Calculated properties

PBE+D3(BJ) gives WTaS4 in P-6m2 a ΔEf of -1.06 eV atom⁻¹. PBEsol+D3 predicts that Hg4STe3 in Pmm2 has a ΔEf of -0.13 eV atom⁻¹. DFT-r2SCAN gives monoclinic Ge2 Ni3 Pt1 Si2 in No. 6 (remark: doubtful: it includes the strain energy of another functional's geometry) a ΔEf of -0.40 eV atom⁻¹. DFT-PBE predicts that tetragonal Cd1 O2 Sn1 in No. 123 (remark: doubtful: it includes the strain energy of another functional's geometry) has a ΔEf of -0.87 eV atom⁻¹. DFT (LDA) gives MoReS3Se in P3m1 (remark: doubtful: it includes the strain energy of another functional's geometry) a ΔEf of -0.67 eV atom⁻¹. PBE+U gives rhombohedral Cs2 F8 Mn2 Sr1 in No. 166 a ΔEf of -3.15 eV atom⁻¹. rSCAN predicts that orthorhombic Ni3 Pd3 Si2 in No. 47 (remark: doubtful: it includes the strain energy of another functional's geometry) has a ΔEf of -0.34 eV atom⁻¹. DFT-r2SCAN gives a 2D sheet of As1 Sc3 Se1 Te5 a ΔEf of -1.00 eV atom⁻¹. DFT-PBE predicts that monoclinic Br3 K4 P3 in No. 8 has a ΔEf of -0.94 eV atom⁻¹. DFT-r2SCAN predicts that cubic cadmium metavanadate (CdV2O6) in No. 225 has a ΔEf of -2.07 eV atom⁻¹. r2SCAN+rVV10 gives cubic C3 Ge1 Si4 in No. 215 (remark: doubtful: it includes the strain energy of another functional's geometry) a ΔEf of 0.17 eV atom⁻¹. DFT-PBE predicts that trigonal Hf1 O9 Pb3 Sn1 Zr1 in No. 156 (remark: doubtful: it includes the strain energy of another functional's geometry) has a ΔEf of -2.12 eV atom⁻¹. DFT-PBE gives tetragonal Al5 As1 P4 in No. 82 a ΔEf of -0.60 eV atom⁻¹. DFT-PBEsol predicts that L21 LuCu2In has a ΔEf of -0.34 eV atom⁻¹. RPBE gives orthorhombic Au1 Pb2 Sn2 in No. 41 (remark: doubtful: it includes the strain energy of another functional's geometry) a ΔEf of -0.04 eV atom⁻¹. DFT-PBE gives a 2D sheet of Ge1 Se2 Sn1 a ΔEf of -0.28 eV atom⁻¹. PET-OMat-S (machine-learned potential) gives cubic Hg2 Pb1 in No. 227 a ΔEf of 0.07 eV atom⁻¹. DFT (LDA) gives tetragonal La1 Si1 Ti1 in No. 109 a ΔEf of -0.27 eV atom⁻¹. DFT-PBE predicts that trigonal Cr1 N5 Nb1 W3 in No. 156 has a ΔEf of -0.36 eV atom⁻¹. DFT (LDA) gives tetragonal P2 Te1 in No. 129 (remark: doubtful: it includes the strain energy of another functional's geometry) a ΔEf of 0.14 eV atom⁻¹. MACE-MPA-0 (machine-learned potential) predicts that tetragonal Ba2 O6 Sn1 Zr1 in No. 123 has a ΔEf of -2.86 eV atom⁻¹. DFT-PBE gives trigonal Al3 As1 N1 P1 in No. 156 a ΔEf of -0.50 eV atom⁻¹. rev-vdW-DF2 predicts that monoclinic Cd1 Hg2 Te3 in No. 5 has a ΔEf of -0.26 eV atom⁻¹. DFT-r2SCAN predicts that orthorhombic Nb1 P2 Ta1 in No. 44 (ordered, space group Imm2, 17% unlike pairs) has a ΔEf of -1.06 eV atom⁻¹.